DFT results

crystal & symmetry & case & theory & result & measured \\
\hline
Ge$_{2}$MgO$_{6}$Zn & R3, rhombohedral & +2% biaxial strain parallel to (0001), zero out-of-plane strain & HSE06@PBE & calculated band gap 4.4 eV & - \\
high cristobalite (O$_{2}$Si) & - & - & PBEsol & mean electron effective mass 0.58 electron masses & O2Si (amorphous): electron mass 0.5 m_e (film, tunnelling effective mass, thermally grown thin oxide, Fowler-Nordheim tunnelling) \\